In8PAs7 (Pm) was studied in r²SCAN, where its lattice constant a equals 7.448 Å, its lattice constant b equals 4.303 Å and its lattice constant c equals 14.26 Å. Within r²SCAN, I_{Te} in Na3TeH (P6_3/mmc) (sublattice concentration 1/6) is found to have a lattice constant a of 6.705 Å, a lattice constant c of 5.615 Å, a mean distance from the doped site to its 12 nearest neighbours of 3.484 Å and a change in volume per atom of 3.666 %. Within GGA-PBEsol, La substituting for U (12-fold site) in U2Cu2As3O (P4/nmm) (12.5% La) is found to have a lattice constant a of 3.878 Å, a lattice constant c of 17.67 Å, a mean distance from the doped site to its 12 nearest neighbours of 3.082 Å and a change in volume per atom of 1.437 %. Pb_{Al} (site 6 of 6) in Al8P7As (Amm2) (sublattice concentration 1/16) was studied in r²SCAN, where its lattice constant a equals 3.927 Å, its lattice constant b equals 7.839 Å, its lattice constant c equals 22.20 Å, its mean distance from the doped site to its 4 nearest neighbours equals 2.677 Å and its change in volume per atom equals 2.526 %. Within GGA-PBEsol, CmCl3 (P6_3/m) is found to have a lattice constant a of 7.339 Å, a lattice constant c of 4.121 Å, a density of 6.106 g/cm³, a mean distance to the nearest neighbour of 2.826 Å and a shortest distance between two atoms of 2.826 Å. CdZnSSe (P-4m2) was studied in r²SCAN, where its lattice constant a equals 4.056 Å and its lattice constant c equals 11.65 Å. MgTi4InN2 (P-6m2) was studied in r²SCAN, where its lattice constant a equals 3.072 Å, its lattice constant c equals 14.19 Å, its density equals 5.136 g/cm³, its mean distance to the nearest neighbour equals 2.317 Å and its shortest distance between two atoms equals 2.078 Å. Within r²SCAN, Pt2In3 (P-3m1) is found to have a lattice constant a of 4.562 Å and a lattice constant c of 5.581 Å. Measurements on it find a = 4.53, c = 5.51 Å (D5_13). Al_{Cd} (site 2 of 3) in Cd3Zn2S3Te2 (Cm) (sublattice concentration 1/9) was studied in r²SCAN, where its lattice constant a equals 13.94 Å, its lattice constant b equals 4.240 Å, its lattice constant c equals 10.22 Å, its mean distance from the doped site to its 4 nearest neighbours equals 2.396 Å and its change in volume per atom equals -0.895 %. Within r²SCAN, In_{Pd} in RhPd3As8 (R-3) (sublattice concentration 1/6) is found to have a lattice constant a of 8.579 Å, a lattice constant c of 10.51 Å, a mean distance from the doped site to its 6 nearest neighbours of 2.717 Å and a change in volume per atom of 3.274 %. Within r²SCAN, As_{Ge} (9-fold site) in Sc3Pd2Ge4 (C2/m) (sublattice concentration 1/12) is found to have a lattice constant a of 10.58 Å, a lattice constant b of 4.071 Å, a lattice constant c of 7.930 Å, a mean distance from the doped site to its 9 nearest neighbours of 2.755 Å and a change in volume per atom of -0.027 %. Co_{Ag} in AgAlS2 (P3m1) (25% Co doping) was studied in HSE06, where its lattice constant a equals 3.511 Å, its lattice constant c equals 6.746 Å, its mean distance from the doped site to its 4 nearest neighbours equals 2.493 Å and its change in volume per atom equals -2.099 %. Ti4RhAg (P4/mmm) was studied in r²SCAN, where its lattice constant a equals 3.019 Å, its lattice constant c equals 10.69 Å, its density equals 6.856 g/cm³, its mean distance to the nearest neighbour equals 2.746 Å and its shortest distance between two atoms equals 2.671 Å. Within HSE06, N_{O} in pinchite (Hg5O4Cl2) (sublattice concentration 1/16) is found to have a lattice constant a of 6.224 Å, a lattice constant b of 11.96 Å, a lattice constant c of 11.70 Å, a mean distance from the doped site to its 3 nearest neighbours of 2.064 Å and a change in volume per atom of 0.924 %. Within GGA-PBEsol, Ni3Cu5 (Cmmm) is found to have a lattice constant a of 7.026 Å, a lattice constant b of 7.045 Å, a lattice constant c of 3.522 Å, a density of 9.407 g/cm³, a mean distance to the nearest neighbour of 2.478 Å and a mean distance from Cu to its 12 nearest neighbours of 2.490 Å. Al_{Ti} in TiS2 (I4_1/amd) (sublattice concentration 1/8) was studied in GGA-PBEsol, where its lattice constant a equals 6.808 Å, its lattice constant c equals 9.614 Å, its mean distance from the doped site to its 6 nearest neighbours equals 2.408 Å and its change in volume per atom equals 0.423 %.